| Compound | Space group | Case | Theory | Remark | Result |
|---|---|---|---|---|---|
| tetragonal YC2 | I4/mmm | (001) surface, 12.3 Å film | DFT (r2SCAN) | - | workfunction 4.2 eV |
| dimagnesium germanide | P31m | neutral V_Ge (site 2 of 2), 27-atom cell, Ge-rich | WC | doubtful: it includes the strain energy of another functional's geometry | defect formation enthalpy ΔHf 1.6 eV |